Relaxed structures from a DFT study of an SnS-type monolayer of SnS; at -4% biaxial strain

They can include metastable forms, forms that only their symmetry keeps from distorting, and reference structures, such as a clean host or a free molecule. Many lattices were held, and may come from another functional.

A free-standing sheet (2 S and 2 Sn atoms), relaxed in r2SCAN+rVV10:
4
Lattice="4.1624 0 0 0 3.8061 0 0 0 17" pbc="T T F"
S 0.954 0 6.848
Sn 2.503 1.903 7.543
Sn 4.119 0 9.457
S 1.506 1.903 10.152

A free-standing sheet (2 S and 2 Sn atoms), relaxed in r2SCAN:
4
Lattice="4.3054 0 0 0 3.7886 0 0 0 17" pbc="T T F"
S 0.997 0 6.872
Sn 2.557 1.894 7.573
Sn 4.292 0 9.427
S 1.547 1.894 10.128

A free-standing sheet (2 S and 2 Sn atoms), relaxed in PBEsol:
4
Lattice="3.9244 0 0 0 3.8829 0 0 0 17" pbc="T T F"
S 0.852 0 6.834
Sn 2.411 1.941 7.482
Sn 3.832 0 9.518
S 1.467 1.941 10.166

A free-standing sheet (2 S and 2 Sn atoms), relaxed in LDA:
4
Lattice="3.8668 0 0 0 3.8412 0 0 0 17" pbc="T T F"
S 0.84 0 6.829
Sn 2.403 1.921 7.469
Sn 3.749 0 9.531
S 1.445 1.921 10.171
